Simulation summary

orthorhombic InAl<sub>5</sub>SbAs<sub>5</sub> (Pmm2) by MACE-MPA-0 (machine-learned potential) → volume 25 Å³ per atom
tetragonal AuCu<sub>2</sub> (I4<sub>1</sub>/amd) by r²SCAN+rVV10+SOC → volume 13 Å³ per atom